Simulation summary

[HSE06 with spin-orbit coupling where it matters, over all directions] triclinic In₃AsTe₆ (No. 2): average electron effective mass = 0.37 m_e
[r2SCAN] monoclinic Zn₂As₂O₇ (No. 12): net magnetization = 0.00 μ_B/atom
[Boltzmann equation in the hybrid HSE06, with Mg's mass set to 137] rhombohedral MgNi₄O₈ (No. 166), temperature: 300, mass of: Mg, mass: 137.0 (remark: without scattering by spins): average lattice thermal conductivity at 300 K from the Boltzmann transport equation (HSE06, mass of one element changed) = 18.87 W/m·K, lattice thermal conductivity along the most conductive direction at 300 K from the Boltzmann transport equation (HSE06, atomic mass of one element changed) = 24.64 W/m·K, HSE06 Boltzmann-transport lattice thermal conductivity κ_l along the poorest-conducting direction at 300 K after mass substitution on one element = 7.33 W/m·K, phonon thermal conductivity anisotropy (highest/lowest direction) at 300 K from the Boltzmann equation in HSE06, with mass substitution on one element = 3.36, mean lattice thermal conductivity κ_l at 300 K from HSE06 Boltzmann transport, with all elements monoisotopic and one assigned a different mass = 20.00 W/m·K, lattice thermal conductivity along the a axis at 300 K from the Boltzmann transport equation using HSE06, with the mass of one element altered = 24.64 W/m·K
[r2SCAN] hexagonal Y₆FeBi₂ (No. 189): mass density = 6.52 g/cm3, decomposition energy (negative if stable) = 8 meV atom⁻¹, cohesive energy = 4.28 eV/atom, N(E_F) = 0.62 per eV per atom
[HSE06] tetragonal CuGa₂AsSe₂ (No. 119): a-axis lattice thermal conductivity at 300 K (BTE, HSE06) = 9.78 W/m·K, κ_ph,b (300 K, HSE06 BTE) = 9.78 W/m·K, lattice part of the thermal conductivity parallel to c at 300 K (Boltzmann transport theory, HSE06 hybrid DFT) = 6.28 W/m·K, Λ at κ_cum/κ_L = 0.5 (HSE06 phonon BTE, 300 K) = 123.9 nm, mean phonon thermal conductivity κ_ph at 300 K for isotopically pure material (Boltzmann transport, HSE06) = 8.73 W/m·K, 4-phonon scattering normalised by total scattering for heat-transporting modes at 300 K (phonon Boltzmann equation, HSE06 hybrid DFT) = 13.5 %
[r2SCAN with independent particles and HSE06's gap] orthorhombic CaHfO3 (Pnma): V-number = 45.2, difference in optical absorption threshold between polarizations = 0.12 eV, ε_∞ (IPA) = 3.82, maximum theoretical power conversion efficiency (PCE) of a solar absorber layer 500 nm thick = 0.0 %, absorption coefficient at 589 nm = 0.00 per μm
[r2SCAN] monoclinic Ag₂GeS₃ (No. 9): rigidity modulus = 14 GPa, Young's modulus (Y) = 38 GPa
[r2SCAN+U] monoclinic Ba₂CaCuV₂F₁₄ (No. 15): computed bandgap energy = 1.07 eV
[r2SCAN] tetragonal KCuO (No. 139) (remark: without LO-TO splitting): highest phonon wavenumber at q = 0 (without LO–TO splitting) = 606 1/cm
[r2SCAN] monoclinic Ti₃GeO₈ (No. 10): formation energy from the elements = -2.93 eV/atom
[r2SCAN] orthorhombic Pd₃Pb₂P (No. 36): net magnetization = 0.00 μ_B/atom
[r2SCAN+U] monoclinic ScV₂O₆ (No. 4): bulk modulus K = 158 GPa
[r2SCAN] hexagonal LaPd₅(0001) slab (No. 191): surface formation energy = 1.52 J/m^2
[Boltzmann equation in r2SCAN] spinel ZnMn₂O₄: relative coherence contribution to the lattice thermal conductivity at 300 K (BTE, r2SCAN) = 2.72 %, ⟨Γ/ω⟩ (phonon BTE, r2SCAN, 300 K) = 1.53 %
[G₀W₀@r2SCAN] antiperovskite Sc₃AlN: G0W0 quasiparticle lifetime of electrons 2 eV above the Fermi level = 3.29 fs, hot-electron inelastic mean free path at 2 eV calculated with G0W0 = 0.9 nm, hot-electron inelastic mean free path at 5 eV calculated with G0W0 = 0.3 nm, τ_h at 2 eV (G₀W₀) = 5.1 fs, G0W0 hole inelastic mean free path at 2 eV = 1.8 nm
[r2SCAN] CaPd4Te2 (P42/mnm): atomic volume = 19.8 A^3/atom
[r2SCAN] tetragonal Sc₂MgSi₂ (No. 127): phonon-limited resistivity at 300 K along the most conductive direction (r2SCAN, with any spin-orbit correction) = 21.60 μΩ-cm
[r2SCANh] orthorhombic DyO(NO₃) (No. 54) (remark: without LO-TO splitting): highest phonon wavenumber at q = 0 (without LO–TO splitting) = 1711 1/cm
[HSEsol] orthorhombic TiNb₂O₆ (No. 31): computed bandgap energy = 1.28 eV
[r2SCAN+rVV10] tetragonal OsGa₃ (No. 136): rigidity modulus = 80 GPa, Young's modulus (Y) = 201 GPa
[HSE06 with spin-orbit coupling] orthorhombic PbO (No. 63): computed bandgap energy = 2.01 eV; vs experiment: PbO (α-PbO litharge, tetragonal, P4/nmm): band gap 1.92 eV
[r2SCAN] MAX-phase Hf₂AlC: rigidity modulus = 114 GPa, Young's modulus (Y) = 272 GPa
[HSEsol] monoclinic MoOF₃ (No. 14): formation energy from the elements = -2.43 eV/atom
[r2SCAN+rVV10] orthorhombic Y₂Ga (No. 62): atomic volume = 25.8 A^3/atom